formula & space group & functional & energy of formation [eV per atom] \\
\hline
iridium platinum germanide (IrPt5Ge3) & I-4m2 & r²SCAN & -0.4 \\
CsY6Si8 & Immm & r²SCAN & -0.7 \\
Cu5GaSi2Se8 & P1 & r²SCANh & -0.4 \\
LiZr3Pd2N & Pmma & r²SCAN & -0.8 \\